* BrH4K5 (No. 166): r2SCAN onset of strong absorption (10 per μm) 4.125 eV, reflectance at 589 nm 6.402 %, refractive index at 589 nm 1.677, extinction coefficient at 589 nm 0.000, refractive index at 193 nm 1.207, extinction coefficient at 193 nm 0.525
* CaBi2HfO6 (R3), at 8 GPa: RS-DDH onset of strong absorption (10 per μm) 4.608 eV, reflectance at 589 nm 15.26 %, refractive index at 589 nm 2.282, extinction coefficient at 589 nm 0.000, refractive index at 193 nm 2.985, extinction coefficient at 193 nm 1.047
* Ge2N4Si (No. 122): evGW0@PBEsol onset of strong absorption (10 per μm) 6.035 eV, reflectance at 589 nm 12.88 %, refractive index at 589 nm 2.119, extinction coefficient at 589 nm 0.000, refractive index at 193 nm 2.588, extinction coefficient at 193 nm 0.212
* Ba3V2O8 (barium vanadium oxide) (No. 166), +1% uniaxial strain along [1-100], other dimensions held: r2SCAN onset of strong absorption (10 per μm) 4.333 eV, reflectance at 589 nm 12.83 %, refractive index at 589 nm 2.116, extinction coefficient at 589 nm 0.000, refractive index at 193 nm 2.126, extinction coefficient at 193 nm 0.886
* AuInS2 (gold indium sulfide) (No. 33): mTASK onset of strong absorption (10 per μm) 3.346 eV, reflectance at 589 nm 18.64 %, refractive index at 589 nm 2.520, extinction coefficient at 589 nm 0.000, refractive index at 193 nm 2.354, extinction coefficient at 193 nm 1.177
* Ag2GeMgSe4 (No. 5): HSE06 onset of strong absorption (10 per μm) 2.673 eV, reflectance at 589 nm 21.66 %, refractive index at 589 nm 2.725, extinction coefficient at 589 nm 0.196, refractive index at 193 nm 2.353, extinction coefficient at 193 nm 1.189
* Fr2NaLiSe2 (francium sodium lithium selenide) (No. 115), +1.5% uniaxial strain along [100]: PBEsol onset of strong absorption (10 per μm) 3.100 eV, reflectance at 589 nm 20.07 %, refractive index at 589 nm 2.608, extinction coefficient at 589 nm 0.180, refractive index at 193 nm 1.364, extinction coefficient at 193 nm 1.414
* C3H3BrO2 (No. 36): r2SCAN+rVV10 onset of strong absorption (10 per μm) 3.306 eV, reflectance at 589 nm 10.35 %, refractive index at 589 nm 1.949, extinction coefficient at 589 nm 0.000, refractive index at 193 nm 1.536, extinction coefficient at 193 nm 0.941
* MgTe (P42/mnm): HSE06 onset of strong absorption (10 per μm) 4.191 eV, reflectance at 589 nm 15.64 %, refractive index at 589 nm 2.309, extinction coefficient at 589 nm 0.000, refractive index at 193 nm 2.190, extinction coefficient at 193 nm 2.126
* LuO6SbSr2 (No. 12): HSE06 onset of strong absorption (10 per μm) 6.245 eV, reflectance at 589 nm 9.502 %, refractive index at 589 nm 1.891, extinction coefficient at 589 nm 0.000, refractive index at 193 nm 2.434, extinction coefficient at 193 nm 0.249
* AlHf4InPt4Sb2 (No. 82): PBEsol onset of strong absorption (10 per μm) 1.772 eV, reflectance at 589 nm 51.10 %, refractive index at 589 nm 5.673, extinction coefficient at 589 nm 1.372, refractive index at 193 nm 2.012, extinction coefficient at 193 nm 2.708
* CaNbVO6 (calcium niobium vanadium oxide) (No. 8), +3% shear strain between [010] and [100]: PBEsol onset of strong absorption (10 per μm) 2.756 eV, reflectance at 589 nm 20.07 %, refractive index at 589 nm 2.623, extinction coefficient at 589 nm 0.000, refractive index at 193 nm 1.891, extinction coefficient at 193 nm 1.390
* O3-NaScO2 (R-3m), +2.25% shear strain between [0001] and [1-100]: PBEsol onset of strong absorption (10 per μm) 4.695 eV, reflectance at 589 nm 12.37 %, refractive index at 589 nm 2.085, extinction coefficient at 589 nm 0.000, refractive index at 193 nm 2.343, extinction coefficient at 193 nm 0.880
* BrClCsKO8 (No. 160): r2SCAN onset of strong absorption (10 per μm) 5.684 eV, reflectance at 589 nm 6.168 %, refractive index at 589 nm 1.661, extinction coefficient at 589 nm 0.000, refractive index at 193 nm 1.631, extinction coefficient at 193 nm 0.639
* Hf2S4Se2Sn (No. 156): LDA onset of strong absorption (10 per μm) 1.676 eV, reflectance at 589 nm 40.78 %, refractive index at 589 nm 3.901, extinction coefficient at 589 nm 1.526, refractive index at 193 nm 2.007, extinction coefficient at 193 nm 2.576
* Kr (No. 225), at 4 GPa: HISS onset of strong absorption (10 per μm) 10.29 eV, reflectance at 589 nm 4.811 %, refractive index at 589 nm 1.562, extinction coefficient at 589 nm 0.000, refractive index at 193 nm 1.662, extinction coefficient at 193 nm 0.000; vs measured: Kr (solid, Fm-3m) at ambient pressure: refractive index 1.346 (at 546.1 nm, solid at the triple point)